BH3 on Si(100)(2×1) with a single OH and a single H on each dimer, the OH groups aligned on one side of the row, molecularly adsorbed at 0.85 per nm² / HSE06-D3//r2SCAN+rVV10 (remark: not checked against measurements; counts from the monomer, though the vapour can be largely dimers) / adsorption energy (negative if bound) -1.19 eV
bis(N,N'-diisopropylacetamidinato)manganese adsorbed on hydroxylated α-Al2O3(0001), with 15.3 bridging OH per nm², coverage 0.73 per nm², intact / rev-vdW-DF2//r2SCAN+rVV10 (remark: not checked against measurements) / adsorption energy (negative if bound) -1.08 eV
TiBr4 adsorbed on amorphous SiO2 with 4.1 OH per nm², coverage 0.69 per nm², intact / RPBE-D3//r2SCAN+rVV10 (remark: the same calculation in r2SCAN+rVV10 missed its lab check; one small patch, and a learned potential made the glass; the surface is metastable, as it has a lower form) / adsorption energy (negative if bound) -0.72 eV
HBr adsorbed on amorphous HfO2 with 6.7 OH per nm², coverage 0.84 per nm², intact / RPA@PBEsol//r2SCAN+rVV10 (remark: not checked against measurements; one small patch, and a learned potential made the glass; at best metastable, as a reacted form is lower in r2SCAN+rVV10) / adsorption energy (negative if bound) -0.33 eV